Simulation summary

formula & symmetry & method & result \\
\hline
triclinic Na6IrO8 & P-1, No. 2 & HSE06 & calculated energy band gap 1.26 eV \\
monoclinic CuClF10 & P21/c, No. 14 & HSE06 & calculated minimum vertical gap between the valence and conduction bands 1.87 eV; calculated Eg (with SOC) 1.81 eV \\
hexagonal Zn3Ta2Ge & P63/mmc, No. 194 & r2SCAN & CIELAB lightness L* 78; CIE a* -1; CIELAB b* (+ yellow, − blue) 4; C*ab 4 \\
orthorhombic aluminum vanadate & Pnc2, No. 30 & r²SCAN shifted to the HSE06 gap & static refractive index n(0) 2.42; clamped-ion dielectric permittivity ε(∞) 5.86; n(589 nm) 2.58; long-wavelength Δn 0.307; birefringence (λ = 589 nm) 0.392; Vd 11 \\